## ScZrAs2 [R-3m]
r²SCAN results
ΔEf: -1.45 eV atom⁻¹

## Ta3ZrC4 [No. 65]
r²SCAN results
V/N: 11.5 Å^3/atom

## CdCu2SiSe4 [No. 111]
HSE results
calculated minimum direct band gap: 1.42 eV

## ZrHf2Si2 [No. 127]
r²SCAN, from the Fermi surface results
⟨ħω_p⟩: 3.71 eV

## AuAsS [No. 4]
HSE results
calculated bandgap energy: 0.00 eV

## CdCrO4 [Cmcm], (111) surface, no spin
r²SCAN+rVV10 results
surface energy σ: 0.71 J/m²

## Rb3BiO4 [R3c]
HSE results
calculated bandgap energy: 3.28 eV

## ZrAuIn [P-62m]
r²SCAN results
calculated bandgap energy: 0.00 eV